Simulation summary

| crystal | symmetry | method | result |
|---|---|---|---|
| Ta4Ni2S11O | #8 | r²SCAN | average distance d_avg from O to the 3 nearest atoms 2.281 Å; average distance d_avg from S to the 3 nearest atoms 2.403 Å |
| Sn2O3 | #12 | r2SCAN+rVV10 | average distance d_avg from O to the 3 nearest atoms 2.093 Å |